- CuNb2O6 (C2/m): r2SCAN (remark: not the ground state) ΔE_f -2.4 eV/atom
- KZr2PbO6 (C2/c): LDA (remark: doubtful: it includes the strain energy of another functional's geometry) ΔE_f -2.8 eV/atom
- Sc5SeTe4 (R-3m): MACE-MPA-0 (machine-learned potential) ΔE_f -1.2 eV/atom
- MgHgTe2 (C2/c): PBEsol ΔE_f -0.4 eV/atom
- Ti4S2Se5Te (P3m1): r2SCAN (remark: doubtful: it includes the strain energy of another functional's geometry) ΔE_f -1.3 eV/atom
- BiOBr, 2D sheet: LDA (remark: doubtful: it includes the strain energy of another functional's geometry) ΔE_f -1.4 eV/atom
- LuCuAl4Ge2 (R-3m): HSE06 (remark: doubtful: it includes the strain energy of another functional's geometry) ΔE_f -0.4 eV/atom
- Ca4ZnTe5 (R-3m): r2SCAN ΔE_f -1.5 eV/atom
- YAu5Al2 (I4/mmm): PET-OMat-S (machine-learned potential) ΔE_f -0.5 eV/atom
- B5AlN4Sb2 (R3): LDA (remark: doubtful: it includes the strain energy of another functional's geometry) ΔE_f -0.2 eV/atom
- Au2In2Sn (P-3m1): rMS-RPBEl ΔE_f -0.2 eV/atom
- RhCoCdAl (F-43m): PBEsol ΔE_f -0.2 eV/atom
- La2Rh2PdSi3 (Amm2): r2SCAN ΔE_f -1.1 eV/atom
- KReBr6 (R-3): r2SCAN ΔE_f -0.9 eV/atom
- SnIrF6 (R-3): LDA (remark: doubtful: it includes the strain energy of another functional's geometry) ΔE_f -2.0 eV/atom
- Ca2CrO4 (I4/mmm), magnetic ordering: ferromagnetic: r2SCAN (remark: doubtful: it includes the strain energy of another functional's geometry) ΔE_f -2.8 eV/atom
- CoCu (C2): SevenNet-0 (machine-learned potential) ΔE_f 0.1 eV/atom
- Np2Se5 (P42/nmc): r2SCAN (remark: doubtful: it includes the strain energy of another functional's geometry) ΔE_f -1.4 eV/atom
- Au2AlGaO4 (R-3m): GAM ΔE_f -1.2 eV/atom
- ZrFeGa (P-62m): PBEsol ΔE_f -0.4 eV/atom
- Sn3Ge7 (I-4m2): r2SCAN+rVV10 (remark: doubtful: it includes the strain energy of another functional's geometry) ΔE_f 0.1 eV/atom
- La4PdO8 (Cmmm): r2SCAN ΔE_f -2.9 eV/atom
- ReTiSe4 (Cmmm): r2SCAN+rVV10 (remark: doubtful: it includes the strain energy of another functional's geometry) ΔE_f -0.5 eV/atom
- MgYCu4 (F-43m): LDA ΔE_f -0.2 eV/atom
- Cd2AlIn3S8 (R-3m): BEEF-vdW (remark: doubtful: it includes the strain energy of another functional's geometry) ΔE_f -0.7 eV/atom
- IrSb (P63mc): r2SCAN ΔE_f 0.2 eV/atom
- MgBeCd4Se6 (P3m1): SCAN+rVV10 (remark: doubtful: it includes the strain energy of another functional's geometry) ΔE_f -0.8 eV/atom
- C2H8IN (C2/m): rVV10 ΔE_f -0.3 eV/atom
- Ru3Ag2Co2 (C2/m): PBEsol ΔE_f 0.4 eV/atom
- In3AlP2As2 (Cmm2): PBEsol ΔE_f -0.3 eV/atom
- MgTaCo2 (Fm-3m): AM05 (remark: doubtful: it includes the strain energy of another functional's geometry) ΔE_f -0.1 eV/atom
- Ni2CuSn (Pmmn): MS1 ΔE_f -0.2 eV/atom